Simulation summary

According to r²SCAN with HSE06 band edges, a niobium-for-zinc substitution in ordered Mg₀.₂₅Zn₀.₇₅Se (space group P4̄3m, No. 215) (an ordered alloy) (remark: such peaks were too low in GaN) has a vertical emission energy for radiative electron capture by the +2 state of 1.63 eV.